Computed values

## InAs, substitutional P on the As site, neutral, 1e20 defects/cm³
r2SCAN + T-matrix and Boltzmann transport results
remark: this method missed its lab check; the host's gap nearly or wholly closes in this functional
defect contribution to the mean phonon scattering rate at 0.5 THz: 0.011 ns⁻¹
defect contribution to the mean phonon scattering rate at 1 THz: 0.28 ns⁻¹
defect contribution to the mean phonon scattering rate at 1.5 THz: 5.3 ns⁻¹
defect contribution to the mean phonon scattering rate at 2 THz: 15 ns⁻¹

## CH2NH(ads) → CHNH(ads) + H(ads) on the Ru(10-11) surface
optB88-vdW//rev-vdW-DF2 results
remark: not checked against measurements
ΔE_r (each adsorbed species calculated separately): -0.50 eV

## dissociation of adsorbed WOF4 into WF4* and O* on Si-terminated t-WSi2(112) (tetragonal)
RPBE//rev-vdW-DF2 results
remark: a lower path, on which other bonds change too, may exist; only an estimate, as no saddle converged
energy barrier for the surface reaction from the adsorbed initial state: 1.94 eV
E_TS relative to the gas-phase reactant: 1.93 eV

## (101) surface of α-cristobalite SiO2 with 4.9 Q³ silanols per nm², reaction O-H* + Si2H6 → O-SiH2(SiH3)* + H2 (first ligand exchange), 1.63 nm² cell
r2SCAN+rVV10 results
q_Hirshfeld(reacting Si) at the TS: 0.25 e
slab HOMO energy vs. vacuum after reaction (any gas-phase product removed): -7.32 eV
E_LUMO of the reacted slab vs. vacuum (any gas-phase product removed): -1.53 eV
reaction-induced change in the cell's outward surface dipole, with any gaseous byproduct removed, relative to the surface before the step: 0.11 e Å

## Co [P6_3/mmc], unsupported nanowire of diameter 0.87 nm with its axis along [2-1-10], made, 14 atoms per repeat
PBEsol results
remark: this method missed its lab check on elements' work functions
WF: 4.64 eV

## amorphous Si3N4, surface groups: 4.3 NH2/nm² + 4.3 NH/nm², reaction Mo(CO)6 → MoC6O6(NH2)* (in which the surface's Si-N bond parts, with what it took from the surface in brackets) at a full inhibitor layer of pivalic acid (bound by tBuCOOH + NH2* → C5H9O2* + NH3; 3.4 per nm²), 1.16 nm² cell
optB88-vdW//r2SCAN+rVV10 results
remark: not checked against measurements; from a constrained structure, not a true saddle; its edge-sharing tetrahedra may be unusually reactive; one patch of a glass that a learned potential made; the slab has a lower form
transition-state energy relative to the separated reactants: 4.78 eV
activation barrier from the adsorbed state: 5.27 eV
shift of the transition-state energy by the inhibitor, inhibited less uninhibited surface, each at its best site: 3.87 eV

## gas-phase dissociative electron attachment e⁻ + WCl5(OEt) → WCl4(OEt)⁻ + Cl
B2GP-PLYP-D3(BJ)//ωB97X-D3(BJ) results
remark: not checked against measurements
thermochemical threshold at 0 K: -0.15 eV

## 2×1 dimer-reconstructed (100) face of Si0.5Ge0.5, with one H bonded to each dimer atom, once it has adsorbed 0.8 × 10¹⁴ O cm⁻², removal of one surface atom as SiH(g), 1.23 nm² cell
r2SCAN+rVV10 results
remark: not checked against measurements; a rebuilt layer, which a real surface needn't reach; an upper bound; one random arrangement of the alloy
energy of removal at the most favourable site found, using surface ligands where any are needed: 5.65 eV

## hydrogen interstitial defect in amorphous In-Ga-Zn oxide of metal composition In:Ga:Zn = 1:1:2, charge -1, with H bonded to Zn at 1.63 Å, In at 1.87 Å, and 2.48 Å from the nearest O
r2SCAN results
remark: a learned potential made the glass; this method's wavenumbers just missed their lab check
highest harmonic vibrational frequency of H: 1642 cm-1
Bader charge of H: -0.42 e

## dissociative electron attachment to gas-phase CF3CH=CHF forming CHFCHCF2⁻ + F, parent molecule: (E)-1,3,3,3-tetrafluoropropene
ωB97M-V//ωB97X-D3(BJ) results
remark: not checked against measurements
thermochemical threshold at 0 K: 4.11 eV

## amorphous oxide with a metal composition of In:Ga:Zn = 1:3:6, In atom (neighbours O at 2.06, 2.11, 2.27, 2.30 and 2.54 Å; H at 2.04 Å; nearest metal Ga at 3.21 Å; 1.82 Å from the defect) at an O vacancy holding one H (charge +1; as H on metal; the missing O was bonded to 2 In, 1 Ga and 1 Zn; nearest metals In at 1.8 Å, Zn at 2.2 Å, Ga at 2.2 Å, In at 2.5 Å and Zn at 3.4 Å)
LAK ΔSCF on r2SCAN geometries results
remark: not checked against measurements; a learned potential made the glass; includes a lasting rearrangement of the glass; without the cell's charged background, about 0.2 eV higher per unit of positive charge
In 3d core-level binding energy shift relative to the In average in the defect-free film: 0.38 eV

## [Ru(C5H8NO2)(H2O)4]²⁺ complex in water, octahedral, doublet, ligand bound by 1 amine N and 1 carboxyl O; ligand, in any protonation state: L-prolinate
B3LYP-D4/C-PCM with no outer waters results
d(Ru–O_carboxyl): 1.957 angstrom
ruthenium–amine nitrogen bond length: 2.078 angstrom
shortest ruthenium–water bond length: 2.050 angstrom
d_max(Ru–OH2): 2.150 angstrom